formula  symmetry  method  result
Ba3ZrIr2O9  P63/mmc  r2SCAN  plasma energy ħω_p 0.27 eV; √⟨v_F²⟩ 1.07 ×10⁵ m/s; product of resistivity and mean free path 764 ×10⁻¹⁶ Ω m²; minimum plasma frequency 0.26 eV; max. plasma freq. 0.30 eV; product of resistivity and electron mean free path along the most favourable axis 718 ×10⁻¹⁶ Ω m²
pachnolite (NaCaAlF6·H2O)  -  r2SCAN  conduction-band effective mass 0.56 m_e
MnSnO3  C2/c  r2SCAN+U  occupation n_2p per O atom 5.1; centroid of the occupied O 2p PDOS (E_VBM = 0) -3.49 eV
monoclinic SrTcBr6  No. 12  r2SCAN+rVV10  ⟨q_Bader⟩(Sr) 1.61 e; ⟨q_Bader⟩(Tc) 1.44 e; ⟨q_Bader⟩(Br) -0.51 e